Calculations on Ti(N(CH3)2)2Cl2* + Al(CH3)2* → Ti(N(CH3)2)2Cl* + Al(CH3)2Cl* on the Al-terminated γ-TiAl(110) surface with rev-vdW-DF2 (remark: this method missed its lab check) yield an activation barrier from the separately adsorbed reactants of 0.52 eV.
With r²SCAN molecular dynamics, we obtain for the recoil ejection of O from the surface of bare α-quartz SiO2(0001), closed by siloxane bridges (kick 25° from the outward normal at a random open azimuth to the O atom, which has 2 O-Si bonds to the surface and is outermost, 1.44 nm² cell at 0 K) (remark: not checked against measurements) an outward kinetic energy left to the O once it has escaped (estimated after a recoil of 11.57 eV) of 0.64 eV and an outward kinetic energy left to the O once it has escaped (estimated after a recoil of 14.27 eV) of 3.06 eV.